Simulation summary

[DFT-r2SCAN] zinc-blende ZnSe (space group F-43m), tin at the zinc position, M_tot = 1 μ_B at q = +1, M_tot = 0 μ_B at q = 0 (remark: such barriers missed their lab check, and real ones can be far lower): Eb,n (classical, CC diagram, q = +1 before capture) = 0.10 eV, nonradiative electron capture barrier in the Marcus approximation, charge state +1 before capture = 0.09 eV, hole capture barrier Eb (classical, CCD, initial charge state q = 0) = 0.50 eV, Marcus barrier for hole capture in charge state 0 = 0.38 eV
[DFT-r2SCAN] cubic IrAl (space group Pm-3m), tin diffusing by the vacancy mechanism, begun from Sn on an Ir site and an Ir vacancy, lowest pair configuration with Sn relocated to an Al site: QTAIM (Bader) net atomic charge of Sn at the saddle point = 0.09 e, transition-state tin magnetic moment = 0 Bohr magnetons, defect relaxation volume in the saddle-point configuration = 14.4 Å^3, shortest Sn–Ir separation in the transition-state geometry = 2.67 Å, shortest Sn–Al separation in the transition-state geometry = 2.67 Å
[r2SCAN on HSE06 geometries] monoclinic zirconium oxide, lanthanum at the zirconium position next to tantalum at the zirconium position, charge -1, spin 1/2, about C1 symmetry, nucleus: O with 1 Ta at 2.04 Å and 2 Zr at 2.10 to 2.15 Å, 2.04 Å from the atom with the most spin (remark: in a test radical the isotropic part was over 25% off the all-electron value): ¹⁷O hyperfine coupling (Axx + Ayy + Azz)/3 = 0.21 MHz, axial component of the ¹⁷O hyperfine tensor, (A∥ − A_iso)/2 = -2.44 MHz
[ωB97M-V//ωB97X-D3(BJ)] gas-phase oxidative addition of H2O to Cu(acac) giving CuH(acac)(OH), acac: acetylacetonate (remark: this method missed its lab check on transition metals' reaction enthalpies; a species has a lower, rearranged form): enthalpy change of the reaction at 298 K = 107.0 kJ mol⁻¹, free enthalpy of reaction ΔrG at 100 °C and 1 bar = 162.8 kJ mol⁻¹, free enthalpy of reaction ΔrG at 200 °C and 1 bar = 177.8 kJ mol⁻¹, free enthalpy of reaction ΔrG at 300 °C and 1 bar = 192.5 kJ mol⁻¹, free enthalpy of reaction ΔrG at 400 °C and 1 bar = 207.0 kJ mol⁻¹
[optB86b-vdW on r2SCAN geometries] W (space group Pm-3n), La on W's site, the lowest of the inequivalent sites (remark: not checked against measurements): heat of solution of La from bulk lanthanum = 4.39 eV
[r2SCAN+rVV10] anatase-based superlattice with TiO2 and ZrO2 layers parallel to the (001) plane, repeated bilayers of 2 and 1 cation planes, free of stress, C2/c symmetry, axes follow the ideal anatase cell, labeled so that a ≤ b (remark: not checked against measurements): unit-cell edge length a = 3.868 Å, unit cell parameter b = 3.868 Å, unit cell parameter c = 9.889 Å, V_cell/Z = 36.99 Å^3, greatest deviation of any interaxial angle from 90° = 0.2 °
[rev-vdW-DF2 on r2SCAN+rVV10 geometries] ZnSnO3 in the amorphous state, reaction Zn-O + NH3 → Zn-NH2 + H-O of one molecule with one Zn-O bond, at one 1.92 Å bond of the attacked ZnO4 unit, selected for low transition-state energy, the leaving O bound to 2 Zn and 1 Sn at 123° and 125° from the bond (remark: barely checked against measurements; a learned potential made the glass; other bonds change too; probably about 0.2 eV too low, to judge by coupled cluster on molecules; the search is unsure in glasses with a metal; the attacked bond doesn't fully break): E(TS) − E(free molecule) − E(empty glass) = 1.10 eV
[optB88-vdW//rev-vdW-DF2] chlorine loss from adsorbed SiH2Cl2 (SiH2Cl2* → SiH2Cl* + Cl*) on the Si-terminated C54-TiSi2(111) slab carrying 1.7 preadsorbed C6H6/nm², lateral cell area: 1.82 nm² (remark: the same calculation in rev-vdW-DF2 missed its lab check on clean surfaces' barriers; it may split as it lands; the saddle has no imaginary mode on a rigid slab): ETS − EIS, with the adsorbed reactant as initial state = 0.11 eV
[HSE06-D3(BJ)//r2SCAN+rVV10] amorphous SiO2 (4.1 F nm⁻²), ligand transfer F* + HI → I* + HF, which hands I to a top Si atom (originally bonded to 3 O and 1 F), A = 1.45 nm² per surface cell (remark: r2SCAN+rVV10 missed its lab check on barriers; one patch of a glass that a learned potential made; the surface is metastable, as it has a lower form): barrier height measured from the adsorbed state = 1.99 eV, transition state energy with respect to the separated reactants = 1.60 eV, activation energy of the reverse reaction, measured from the adsorbed products = 1.14 eV, maximum energy climb along the path through desorption, from any state to a later one = 1.99 eV
[DFT-HSE06] O-vacancy defect near the interface of an amorphous La2O3 film on amorphous HfO2, layer: amorphous La2O3, distance from interface 1: 4.9 Å, bonded atoms: 4 La (remark: one site in one model; not converged with the cell's size; this method missed its lab check): U_eff = E(q+1) + E(q−1) − 2E(q) at q = 0 = 0.66 eV
[DD-r2SCAN] cubic diamond (carbon), substitutional germanium dopant next to a hydrogen interstitial defect, M_tot = 0 μ_B at q = +1, M_tot = 1 μ_B at q = 0 (remark: it has rearranged away from the named sites; the pair isn't bound at some charges): E(+/0) - E_VBM = 1.45 eV, E_CBM - E(+/0) = 4.14 eV
[DFT-HSE06] monoclinic HfO2 (space group P21/c), W on Hf's site next to a vacancy of O, on the O site with 3 Hf neighbours at a mean 2.08 Å, net spin 2 μB at charge 0 and 3 μB at charge -1, in a metastable form at charge 0 (remark: the host also self-traps holes; such energies were too low in their lab check): photon energy of vertical emission on hole capture at charge -1, if radiative = 3.31 eV, vertical photoionization energy for hole emission from charge state 0 = 5.35 eV
[LAK on r2SCAN geometries] a-GaZnO (Ga:Zn = 1:1), O atom (bonded to 2 Ga and 1 Zn; 3.09 Å from the defect) at interstitial H (charge -1; as H on metal; nearest metals Zn at 1.6 Å, Zn at 1.8 Å, Ga at 3.1 Å, Ga at 3.1 Å and Zn at 3.3 Å) (remark: such values missed their lab check; a learned potential made the glass; usually not the lowest form at this charge): ¹⁷O QCC (C_Q) = 4.95 MHz
[PBE0-D3(BJ) on r2SCAN+rVV10 geometries] amorphous GeSe2, reaction Ge-Se + HCl → Ge-Cl + H-Se of one molecule with one Ge-Se bond, at one 2.44 Å bond picked for a low transition state, with the attacked Ge bonded to 2 Se, and the leaving Se to 2 Ge at an angle of 94° to the bond (remark: a learned potential made the glass): calculated band gap Eg at Γ of the pristine host (no molecule present) = 2.39 eV, calculated supercell band gap at Γ with the unreacted molecule nearby = 2.40 eV
[r2SCAN on HSE06 geometries] alpha-aluminium oxide (space group R-3c), calcium at the aluminum position next to nitrogen at the oxygen position, charge +1, spin 1/2, about C1 symmetry, nucleus: O with 1 N at 1.42 Å and 2 Al at 1.87 to 2.07 Å, 1.42 Å from the atom with the most spin (remark: this charge is never the stable one): ¹⁷O quadrupolar coupling constant CQ = -13.7 MHz, site spin magnetisation (Voronoi-cell integration) = 0.075 electrons
[r2SCAN+rVV10] Zn2SiO4 in the amorphous state, reaction Zn-O + CH3OH → Zn-OCH3 + H-O of one molecule with one Zn-O bond, at one 3.34 Å bond picked for a low transition state, with the attacked Zn bonded to 3 O, and the leaving O to 1 Si and 2 Zn at angles of 65°, 113° and 139° to the bond, in the product (remark: a learned potential made the glass; other bonds change too; the molecule splits at another bond first; the attacked bond doesn't fully break): net charge on the attacked Zn by Bader partitioning = 1.34 e, Bader charge on the leaving O atom = -1.49 e, net atomic charge of the molecule's O from Bader analysis = -1.20 e, Bader charge of the transferred hydrogen = 0.69 e
[HSE06 on r2SCAN geometries] amorphous In-Ga oxide (In:Ga = 1:5), O atom (bonded to 3 Ga; to 4 Ga without the defect; 2.21 Å from the defect) at an O vacancy holding one H (charge +1; as H on metal; the missing O was bonded to 3 Ga; nearest metals Ga at 1.9 Å, Ga at 2.2 Å, Ga at 2.5 Å, Ga at 3.4 Å and Ga at 3.4 Å) (remark: such values missed their lab check; a learned potential made the glass; includes a lasting rearrangement of the glass): ¹⁷O QCC (C_Q) = 5.49 MHz
[r2SCAN+rVV10] O2 adsorbed on GaN(10-10) carrying a single NH2 on every top-layer Ga and a single H on every top-layer N, coverage 1.01 × 10¹⁴ cm⁻², molecular state (remark: not checked against measurements): adsorption energy E_ads (negative = exothermic) = -0.15 eV
[ωB97X-D3(BJ)] gas-phase conversion of the N,N'-dimethylacetamidinate complex Ir(Me-amd)(CO) to IrH(Me-amd)(CH3O)(CO) by oxidative addition of CH3OH, Me-amd: N,N'-dimethylacetamidinate: q_Hirshfeld(Ir) in the product = 0.27 e
[DFT-r2SCAN] amorphous multicomponent oxide with In, Ga and Zn cations in a mole ratio of 1:2:1, O atom (bonded to 1 In, 1 Ga and 1 Zn; 2.71 Å from the defect) at interstitial H (charge -1; as H on metal; nearest metals Ga at 1.6 Å, Zn at 2.1 Å, In at 2.8 Å, Zn at 3.0 Å and Zn at 3.2 Å) (remark: not checked against measurements; a learned potential made the glass; usually not the lowest form at this charge; without the cell's charged background, about 0.2 eV higher per unit of positive charge; with the core hole its sign may differ): O 1s XPS binding energy shift (initial-state approximation) referenced to the mean of all O sites in the defect-free film = -0.37 eV, initial-state contribution to the O 1s binding energy shift, referenced to the same atom with no defect present = -0.07 eV
[RPBE//rev-vdW-DF2] TaBr5 adsorbate on Al-terminated Al3Ta(110) bearing 17.9 Ta atoms nm⁻², lateral cell area: 1.4 nm² (remark: the same calculation in rev-vdW-DF2 missed its lab check on clean surfaces; an adsorbed state may be short-lived; it may split as it lands): E_ads (negative if bound) = -5.15 eV, coverage-induced change in adsorption energy from the clean surface (positive if weaker) = -4.22 eV
[r2SCAN+rVV10 on rev-vdW-DF2 geometries] bare RuO2(110), ordered monolayer of the thiol C12H26S (R-SH → RS* + H*, R = dodecyl, H* on a surface anion), 5.1 molecules per nm², 2 per cell (remark: not checked against measurements; r2SCAN+rVV10's magnetism here may be an artefact; a packing that reacted further is lower, so the layer may not last; without spin, though the layer may be magnetic): ΔE_rxn per molecule (vs uncoated surface + gas, negative if favourable) = -2.86 eV
[DFT-r2SCAN] amorphous multicomponent oxide with In, Ga and Zn cations in a mole ratio of 10:1:1, O atom (bonded to 2 In and 1 Zn at 1.86 to 2.13 Å), pristine structure from quench run 7 (remark: such values missed their lab check; a learned potential made the glass): ¹⁷O QCC (C_Q) = 3.43 MHz, EFG tensor asymmetry = 0.59
[transition-state theory with Eckart tunneling on CCSD(T)//ωB97X-D3(BJ)] protolysis reaction AlH(CH3)2(g) + (CH3)2NNH2(g) → Al(CH3N(CH3)NH)(CH3)2(g) + H2(g) (remark: the same calculation in ωB97M-V missed its lab check on rates): common logarithm of the high-pressure limiting rate coefficient in cm³ molecule⁻¹ s⁻¹ at 100 °C = -15.8, common logarithm of the high-pressure limiting rate coefficient in cm³ molecule⁻¹ s⁻¹ at 200 °C = -15.7, common logarithm of the high-pressure limiting rate coefficient in cm³ molecule⁻¹ s⁻¹ at 300 °C = -15.5, common logarithm of the high-pressure limiting rate coefficient in cm³ molecule⁻¹ s⁻¹ at 400 °C = -15.4